{"compound": "graphite (carbon)", "space_group": "P6_3/mmc, No. 194", "method": "r2SCAN+rVV10", "cohesive energy [eV per atom]": 7.71, "measured": "cohesive energy 170.9 kcal/mol (graphite, heat of sublimation)"}
{"compound": "ThSi2-type barium digermanide", "method": "r2SCAN", "cohesive energy [eV per atom]": 3.85}
{"compound": "siderite (FeCO3)", "space_group": "R-3c", "method": "r2SCAN", "cohesive energy [eV per atom]": 5.58}
{"compound": "filled skutterudite EuOs4Sb12", "method": "r2SCAN+rVV10", "cohesive energy [eV per atom]": 4.35}